Computed values

Formula & Symmetry & Case & Theory & Remark & Result \\
\hline
amorphous oxide of Ga and Zn in the atomic ratio 2:1 & - & O atom (neighbours Ga at 1.85 Å (which has 3 O), Ga at 1.86 Å (4 O), Zn at 1.90 Å (4 O); 2.89 Å from the defect) at an O vacancy (charge +1; the missing O was bonded to 2 Ga and 1 Zn; nearest metals Ga at 1.6 Å, Zn at 2.0 Å, Ga at 2.5 Å, Zn at 2.9 Å and Ga at 3.1 Å) & LAK on r2SCAN geometries & not checked against measurements; a learned potential made the glass; this form is never the stable one in HSE06 & isotropic ¹⁷O hyperfine coupling -44.5 MHz; principal ¹⁷O hyperfine value (smallest in size) -35.6 MHz; principal ¹⁷O hyperfine value (middle in size) -35.7 MHz; principal ¹⁷O hyperfine value (largest in size) -62.3 MHz \\
α-cristobalite SiO$_{2}$ (101) with silanol number α$_{OH}$ = 4.9 nm⁻² (single silanols) & - & C atom (in C4H12NSi; bonded to 3 H and C; one of 2 alike) of the adsorbed product of the step O-H* + SiH2(NEt2)2 → O-SiH2(NEt2)* + HNEt2, surface concentration Γ = 0.61 nm⁻² & HSE06 ΔSCF on r2SCAN+rVV10 geometries & its lab check passed, but had no case like this; the product may have lower forms & core-level C 1s binding energy (from the vacuum level of the adsorbate-free surface, calibrated to one measured line) 290.39 eV \\
1.0×10²¹ cm⁻³ Ga-doped SiC (polytype 4H, P63mc, C-site dopant fraction 2.08%) & - & dopants: neutral and periodic, site: hexagonal, neighbors: 4 Si, lattice: undoped r2SCAN, site symmetry: 3m, SOC: off & DFT (r2SCAN) & not checked against measurements; another form is close in energy, and other methods may prefer it & band velocity relative to the undoped band's (corrected for the array's band folding, valence band, at the level that one hole per dopant would reach) 0.77; spectral weight kept by the unfolded band (valence band, at the level that one hole per dopant would reach) 72 %; share of the band on Ga (valence band, at the level that one hole per dopant would reach) 1.2 %; share of the band on the replaced atom before doping (valence band, at the level that one hole per dopant would reach) 1.6 % \\
an O vacancy near the interface of SiO2 on Si0.75Ge0.25(110) strained to Si & - & 0.9 Å into the amorphous SiO2 from interface 2, at a site bonded to 2 Si & DFT (r2SCAN) & one site in one model; shallow levels aren't counted & stable charge across the gap of Si0.75Ge0.25 0.00 e \\
reaction MoH2Cp2* → MoHCp2* + H* on Mo(321) & - & - & rev-vdW-DF2 & the barrier may be too low, as DFT didn't follow the whole path; it probably has a faster way to split & Mo-H distance in the transition state (breaking bond) 2.17 Å; magnitude of the transition state's imaginary frequency (rigid slab) 456 cm-1; net Bader charge on the adsorbate in the transition state -1.66 e; zero-point correction to the forward barrier -0.11 eV \\
PH3 adsorbed on bare Co(0001) & - & coverage 1.19 per nm², intact & vdW-DF2 & the same calculation in r2SCAN+rVV10 missed its lab check; at best metastable, as a reacted form is lower in r2SCAN+rVV10 & adsorption energy (negative if bound) -0.79 eV \\
SiMe2(NMe2)2 adsorbed on bare β-Ga2O3(010) & - & adsorbed without dissociation, 0.73/nm² & r2SCAN+rVV10 & the surface is metastable, as it has a lower form; at best metastable, as a reacted form is lower in r2SCAN+rVV10 & shortest bond from adsorbate N to surface Ga 2.09 Å; largest change in Si-N bond length on adsorption 0.111 Å; largest change in C-N bond length on adsorption 0.057 Å; largest change in Si-C bond length on adsorption -0.024 Å \\
anatase TiO$_{2}$(101) after fluorination to 10.3 F nm⁻² & - & top Ti atom (originally bonded to 4 O and 2 F) carrying 3 acac (the surface has 3 F fewer), 1.16 nm^2 surface supercell & r2SCAN+rVV10 & a state may be metastable; crowded by its periodic images & Bader charge of the Ti atom 2.40 e; total Bader charge of the ligands -1.50 e; outward displacement of the Ti atom 1.69 Å; length of the Ti atom's shortest bond to the surface 1.92 Å; number of the Ti atom's remaining bonds to the surface 2 \\
third transition state in the aqueous cleavage of the Si-O bond of Si(OSiH3)2(CH3)-OSiH3 (a cluster model of a low-k organosilicate) by HF with H3PO4 & - & 3 further explicit waters, etchant at 1 mol/L, its parts already together, associative path; at this point: Si-O breaks & ωB97M-V/SMD//B3LYP-D4 & - & Si-O Wiberg bond order (bond to the leaving group) 0.20; intrinsic atomic orbital charge on the central Si 1.83 e; intrinsic atomic orbital charge on the leaving O -0.86 e \\
the reaction CH3Cl* → CH3* + Cl* on Si-terminated NbSi2(10-12) & - & - & rev-vdW-DF2 & - & C-Cl distance in the transition state (breaking bond) 2.39 Å; magnitude of the transition state's imaginary frequency (rigid slab) 307 cm-1; net Bader charge on the adsorbate in the transition state -0.45 e; zero-point correction to the forward barrier -0.11 eV \\
gaseous GaHF & - & name: fluorohydridogallium & binary-encounter-Bethe (BEB) theory on Hartree-Fock orbitals with an ωB97M-V threshold & not checked against measurements & total electron-impact ionization cross section at 10 eV 0.0963 Å²; total electron-impact ionization cross section at 12 eV 0.296 Å²; total electron-impact ionization cross section at 15 eV 0.632 Å²; total electron-impact ionization cross section at 20 eV 1.45 Å²; total electron-impact ionization cross section at 30 eV 2.69 Å²; total electron-impact ionization cross section at 50 eV 3.82 Å² \\
amorphous oxide of In and Zn in the atomic ratio 5:1 & - & O atom (bonded to 3 In at 2.06 to 2.15 Å), melt-quench model no. 1, without defects & r2SCAN with semicore states & such values missed their lab check; a learned potential made the glass & quadrupole coupling C_Q of ¹⁷O 3.70 MHz \\
aqueous cleavage of the In-O bond of In(OH)2(H2O)-OGa(OH)2(H2O) (a cluster model of an oxide of In, Ga, Zn or Sn, such as IGZO or ITO) by H2O2 (keeping its O-O bond) & - & 3 added explicit waters, c(etchant) = 1 mol/L, via initial addition of the new group to the metal & LC-ωPBE-D3(BJ)/SMD//B3LYP-D4 & this method missed its lab check; the metal has fewer neighbors than in many solids, so may react far more easily than its film; the metal may hold too few waters; ωB97M-V's barriers on metals are below measured ones; forms with a further bridge, which can be much lower, were left out & Gibbs energy barrier at 25 °C (largest rise from the reactants or any minimum reached first) 41.4 kJ/mol; log10 of the Eyring rate per bond in s⁻¹ (25 °C, 1 mol/L of etchant) 5.5 \\
fluorinated (-111)-oriented slab of monoclinic HfO$_{2}$ with 18.3 × 10¹⁴ fluorine atoms per cm² & - & reaction Hf* + 4 F* + pyridine(g) → Hf vacancy + HfF4(py)(g) (py = pyridine) at a top Hf atom (originally bonded to already come out onto the surface, 6.3 Å from its site, and has 6 F), rebuilt surface structure, A$_{cell}$ = 1.31 nm² & ωB97M-V//r2SCAN+rVV10 & not checked against measurements; the surface has many rebuilt forms, and lower ones may exist; the surface is metastable, as it has a lower form & overall reaction energy per atom removed 1.76 eV \\
fluorinated bixbyite Y2O3(111), with 3.1 F per nm² & - & reaction Y* + 3 F* + 3 Hhfac(g) → Y vacancy + Y(hfac)3(g) + 3 HF(g) at a top Y atom (originally bonded to 3 O and 3 F), 1.94 nm² cell & r2SCAN+rVV10 & this method missed its lab check on which materials etch & overall reaction energy per atom removed 6.90 eV \\
AlN & No. 186 & B4 phase, fixed isotropic pressure 4 GPa, tensile axis [0001], all other stresses relaxed, hydrostatic state as the reference for stress and strain & DFT-PBEsol & - & true tensile stress (at 15% tensile strain) 44.6 GPa; true tensile stress (at 17.5% tensile strain) 46.2 GPa; true tensile stress (at 20% tensile strain) 44.7 GPa \\
amorphous 3:1:2 indium-gallium-zinc oxide & - & In atom (bonded to 6 O; 3.79 Å from the defect) at an O vacancy holding one H (charge +1; as H on metal; the missing O was bonded to 1 In, 1 Ga and 2 Zn; nearest metals Zn at 2.0 Å, Zn at 2.0 Å, In at 2.5 Å, Ga at 2.9 Å and Ga at 3.2 Å) & DFT (r2SCAN) & such values missed their lab check, which had only other elements; a learned potential made the glass; the sign means little, as η is near 1 & quadrupole coupling C_Q of ¹¹⁵In -296 MHz; field-gradient asymmetry η 0.99 \\
gas-phase reaction GaMe2(NHEt) → GaHMe2 + HN=CHMe & - & - & transition-state theory on CCSD(T)//PBE0-D3(BJ) & not checked against measurements & log10 of the high-pressure rate constant in s⁻¹ (200 °C) -4.3; log10 of the high-pressure rate constant in s⁻¹ (300 °C) -1.3; log10 of the high-pressure rate constant in s⁻¹ (400 °C) 0.9 \\
SiH3(NEt2) adsorbed on bare NiAl(110) & - & coverage 1.08 per nm², intact & vdW-DF2 & the same calculation in r2SCAN+rVV10 missed its lab check & adsorption energy (negative if bound) -0.25 eV \\
In$_{2}$O$_{3}$ (amorphous) & - & In atom (with a share of the trapped electrons; neighbours O at 2.19, 2.21, 2.32, 2.36 and 2.38 Å; nearest metal In at 2.89 Å; 3.18 Å from the defect) at interstitial H (charge -1; as a hydroxyl; nearest metals In at 2.7 Å, In at 2.7 Å, In at 2.8 Å, In at 3.0 Å and In at 3.1 Å) & r2SCAN ΔSCF & not checked against measurements; a learned potential made the glass; it may ionize in a larger cell; metals trap two of the electrons, and in HSE06 such forms are almost never as stable as charge +1; without the cell's charged background, about 0.2 eV higher per unit of positive charge & core-level In 3d binding-energy shift (relative to its element's mean in the defect-free film) -0.23 eV \\
C & No. 227 & substitutional Re, charge state -1, free-carrier scattering neglected & r2SCAN + T-matrix and Boltzmann transport & this method missed its lab check on dopants that give free carriers & threshold defect concentration (lowering the lattice thermal conductivity at 300 K by 10%) 1.1e+18 cm⁻³; threshold defect concentration (lowering the lattice thermal conductivity at 300 K by 50%) 1.6e+19 cm⁻³ \\
transformation of CH$_{3}$C(O)OOH plus SiF$_{2}$(SiH$_{3}$)$_{2}$ into CH$_{3}$COOH plus SiF$_{2}$(SiH$_{3}$)(OSiH$_{3}$) under aqueous conditions & - & in pure water, 1 M undissociated molecules, continuum solvation only & r2SCAN-D4/SMD//B3LYP-D4 & checked against only a few measurements & Gibbs energy of reaction at 25 °C -532.9 kJ/mol \\
gas-phase reaction Sn(tBu)(NMe2)3 + HF → Sn(tBu)F(NMe2)2 + HNMe2 & - & - & transition-state theory on PBE0-D3(BJ) & not checked against measurements; the reactants first form a complex; the barrier from the reactants' complex may be much higher; at the collision or kT/h limit & log10 of the rate per molecule in s⁻¹ under 100 Pa of the co-reactant (400 °C) 6.9 \\
(0001)-oriented wurtzite Al$_{0.67}$Sc$_{0.33}$N between short-circuited rhodium-terminated RhAl(001) electrodes & - & 8-cation-plane alloy film, zigzag-chain minority-cation order, CsCl-type RhAl strained to match, abrupt contacts, single-domain state & r2SCAN+rVV10 & not checked against measurements & mean out-of-plane polar cation-anion offset in the bulk 0.50 Å \\
wurtzite Al0.67Sc0.33N with Si on 8.33% of the cation sites and C on 8.33% of the anion sites & - & stress-free, one quasi-random Al28Sc16Si4C4N44 cell & DFT (LDA) & - & longitudinal sound speed along c at open circuit 8.71 km/s \\
Al(N(CH$_{3}$)$_{2}$)Cl$_{2}$ on the Al/Co-terminated CoAl(110) surface & - & - & optB88-vdW//rev-vdW-DF2 & the same calculation in rev-vdW-DF2 missed its lab check on binding energies; some starts fell apart, so it may be short-lived & harmonic free energy of adsorption at 10 Pa (200 °C) -0.93 eV; harmonic free energy of adsorption at 10 Pa (300 °C) -0.64 eV; harmonic free energy of adsorption at 10 Pa (400 °C) -0.36 eV \\
isolated system of one neutral niobium atom and one neutral cadmium atom & - & lowest state found, referenced to the free atoms & scalar-relativistic LDA & not checked against measurements & interaction energy (2.2 Å apart) 0.524 eV; interaction energy (2.4 Å apart) -0.443 eV; interaction energy (2.6 Å apart) -0.791 eV; interaction energy (2.8 Å apart) -0.847 eV \\
amorphous 1:1:4 indium-gallium-zinc oxide & - & O atom (bonded to 1 In and 3 Zn; 3.41 Å from the defect) at interstitial H (charge +1; as a hydroxyl; nearest metals Zn at 2.3 Å, Ga at 2.5 Å, Zn at 2.5 Å, In at 2.6 Å and Zn at 2.9 Å) & DFT (r2SCAN) & not checked against measurements; a learned potential made the glass; includes a lasting rearrangement of the glass; without the cell's charged background, about 0.2 eV higher per unit of positive charge; with the core hole its sign may differ & initial-state O 1s binding-energy shift (relative to its element's mean in the defect-free film) 0.27 eV; initial-state O 1s binding-energy shift (relative to the same atom without the defect) 0.11 eV \\
monoclinic HfO2(010) between W(110) electrodes & - & O atom (bonded to 3 W at 2.05 to 2.19 Å and 1 Hf at 2.06 Å; 1.3 Å outside the electrode's outer plane) in a stack & PBEsol ΔSCF on r2SCAN geometries & atoms' shifts narrowly missed their lab check; one small model of the interface; the shift's zero is unsure by a few tenths of an eV & core-level O 1s binding-energy shift (relative to the mean line 3 to 5.5 Å from the metal in the monoclinic HfO2(010)) 0.40 eV; initial-state part of the O 1s shift (relative to the mean line 3 to 5.5 Å from the metal in the monoclinic HfO2(010)) 0.95 eV; final-state (screening) part of the O 1s shift (relative to the mean line 3 to 5.5 Å from the metal in the monoclinic HfO2(010)) -0.55 eV \\
nitrogen adatom on fluorine-precovered rhodium (111) (11.9 × 10¹⁴ F atoms/cm²) & - & cell cross-section 1.01 nm^2 & r2SCAN+rVV10//rev-vdW-DF2 & the same calculation in rev-vdW-DF2 missed its lab check on clean surfaces; the slab's lower magnetic state isn't used & formation energy (against NH3(g) and H2(g)) 1.39 eV; change in adsorption energy from the clean surface (positive if weaker) 1.05 eV \\
hydroxylated α-Al$_{2}$O$_{3}$(0001) with 15.3 bridging OH/nm² & - & reaction O-H* + W(NtBu)2(NMe2)2 → O-W(NtBu)2(NMe2)* + HNMe2 (first ligand exchange), periodic surface cell, 1.37 nm² & RPBE//r2SCAN+rVV10 & not checked against measurements; other bonds change too & reaction energy (from the separated reactants to the separated products) 0.36 eV; reaction energy (from the separated reactants to the adsorbed products, before desorption) 2.01 eV \\
W2As3 & C2/m & r2SCAN structure, axes b < c < a & LAK + Boltzmann transport with a constant mean free path & the same calculation in r2SCAN missed its lab check; a component's sign depends on the scattering that is assumed & ordinary weak-field Hall coefficient at 295 K (negative if electron-like) (averaged over directions) 0.008 ×10⁻¹⁰ m³/C \\